First-principles data

Calculations on (CH3)2NNH2 adsorbed on Ru(0001) precovered with 1.3 dmbd per nm² (1.59 nm² cell, dmbd: 2,3-dimethylbutadiene) with RPBE//rev-vdW-DF2 (remark: the same calculation in rev-vdW-DF2 missed its lab check on clean surfaces; the clean surface's cell may differ in width) yield an E<sub>ads</sub> − E<sub>ads</sub>(clean surface), positive if weaker of 0.36 eV.
With RPBE//rev-vdW-DF2, we obtain for CHOH on the (110) surface of molybdenum precovered with 6.2 oxygen atoms per nm² (slab area 1.12 × 10⁻¹⁴ cm² per cell) (remark: the same calculation in rev-vdW-DF2 missed its lab check on clean surfaces; an adsorbed state may be short-lived) an E<sub>ads</sub> − E<sub>ads</sub>(clean surface), positive if weaker of 0.46 eV.